Ni2Pt6Au in C2/m by r2SCAN -> asymmetry parameter η of the Ni EFG tensor 0.07, Au-site Vzz -10.9 ×10²¹ V/m², asymmetry parameter η of the Au EFG tensor 0.82
PbHg₂S₂I₂ in P4/mbm by r²SCAN+rVV10 -> asymmetry parameter η of the Pb EFG tensor 0.00, Hg-site Vzz -56.9 ×10²¹ V/m², asymmetry parameter η of the Hg EFG tensor 0.05, Hg quadrupolar coupling magnitude 532 MHz, position of the highest-frequency peak in the mercury NQR spectrum 266 MHz
LiAgIrF₆ in C2/c by r2SCAN -> asymmetry parameter η of the Li EFG tensor 0.68
PdAu₂Bi₂Sb₂ in C2/m by r²SCAN+rVV10 -> asymmetry parameter η of the Sb EFG tensor 0.16
Ag2Au2Bi in C2/m by r2SCAN -> asymmetry parameter η of the Ag EFG tensor 0.14, Au-site Vzz -4.46 ×10²¹ V/m², asymmetry parameter η of the Au EFG tensor 0.04, Au quadrupolar coupling magnitude 59.0 MHz, position of the highest-frequency peak in the gold NQR spectrum 29.5 MHz
CaSn₃S₄ in Cmmm by r2SCAN -> asymmetry parameter η of the Ca EFG tensor 0.41
Ba₄AgIn in P4/mmm by r2SCAN -> asymmetry parameter η of the Ag EFG tensor 0.00, asymmetry parameter η of the In EFG tensor 0.00
FeRhAu in Cmcm by r2SCAN -> asymmetry parameter η of the Fe EFG tensor 0.73, Rh-site Vzz 0.66 ×10²¹ V/m², asymmetry parameter η of the Rh EFG tensor 0.97, Au-site Vzz 5.90 ×10²¹ V/m², asymmetry parameter η of the Au EFG tensor 0.69
Ti₂Nb₂Ir in I4/mmm by r2SCAN -> asymmetry parameter η of the Ir EFG tensor 0.00, Ir quadrupolar coupling magnitude 482 MHz, position of the highest-frequency peak in the iridium NQR spectrum 241 MHz
Ba2Ga2Sn in C2/m, 119Sn Mössbauer spectrum by r2SCAN -> asymmetry parameter η of the Sn EFG tensor 0.09
LaIrSb in P-62m by r2SCAN -> asymmetry parameter η of the La EFG tensor 0.26
Ir₄InB₄ in P4₂/n by r2SCAN -> asymmetry parameter η of the B EFG tensor 0.36
Ca₂SnN in P2₁/m by r2SCAN -> asymmetry parameter η of the Sn EFG tensor 0.61, asymmetry parameter η of the N EFG tensor 0.00
NiPt₈Ga₂ in C2/m by r2SCAN -> asymmetry parameter η of the Ni EFG tensor 0.30
Y₂FeRh₂Ir₂B₄ in Fmmm by r2SCAN -> asymmetry parameter η of the Fe EFG tensor 0.30
Ba₂AlIr₃O₁₂ in R-3m by r2SCAN -> asymmetry parameter η of the Al EFG tensor 0.28
LaAu6In in Pmm2 by r2SCAN -> asymmetry parameter η of the La EFG tensor 0.19
Ca₂FeIr₂ in Immm by r2SCAN -> asymmetry parameter η of the Fe EFG tensor 0.21
FeRuIr3 in C2/m by r2SCAN -> asymmetry parameter η of the Ru EFG tensor 0.01
CoRuIr₆ in P4/mmm by r2SCAN -> asymmetry parameter η of the Ru EFG tensor 0.82
Ag2AuGa8 in C2/m by r2SCAN -> asymmetry parameter η of the Ag EFG tensor 0.03, Au-site Vzz 8.80 ×10²¹ V/m², asymmetry parameter η of the Au EFG tensor 0.24, Au quadrupolar coupling magnitude 116 MHz, position of the highest-frequency peak in the gold NQR spectrum 58.8 MHz
K₅AuO₂At₂ in Pbam by r²SCAN+rVV10 -> asymmetry parameter η of the At EFG tensor 0.01
MnNi₂Pt₈ in C2/m by r2SCAN -> asymmetry parameter η of the Ni EFG tensor 0.19
V₂Ru₃Ir₃ in P-6m2 by r2SCAN -> asymmetry parameter η of the Ru EFG tensor 0.20, Ir-site Vzz -4.21 ×10²¹ V/m², asymmetry parameter η of the Ir EFG tensor 0.20